Computed values

compound & space group & case & theory & result \\
\hline
ordered GaP0.75As0.25 & No. 121 & in the Ga4P3Sb lattice & HSE & strong-absorption edge at α = 10 × 10⁴ cm⁻¹ 2.954 eV; real part of the complex refractive index at 193 nm 1.923; imaginary refractive index (193 nm) 2.608 \\
LuPO4 (lutetium phosphate) & No. 141 & in the LuSbO4 lattice & N12 & strong-absorption edge at α = 10 × 10⁴ cm⁻¹ 5.518 eV; reflectivity at 589 nm 8.908 %; real part of the complex refractive index at 589 nm 1.851; imaginary refractive index (589 nm) 0.000; real part of the complex refractive index at 193 nm 2.419; imaginary refractive index (193 nm) 0.819 \\
Al2SbP & I-42d & at 0.5 GPa & HSE & strong-absorption edge at α = 10 × 10⁴ cm⁻¹ 3.028 eV; reflectivity at 589 nm 27.33 %; real part of the complex refractive index at 589 nm 3.189; imaginary refractive index (589 nm) 0.077; real part of the complex refractive index at 193 nm 1.463; imaginary refractive index (193 nm) 2.737 \\
CdGeMg2O4 & No. 25 & in the CdSnMg2O4 lattice & rev-vdW-DF2 & strong-absorption edge at α = 10 × 10⁴ cm⁻¹ 1.894 eV; reflectivity at 589 nm 23.96 %; real part of the complex refractive index at 589 nm 2.675; imaginary refractive index (589 nm) 0.752; real part of the complex refractive index at 193 nm 1.765; imaginary refractive index (193 nm) 1.315 \\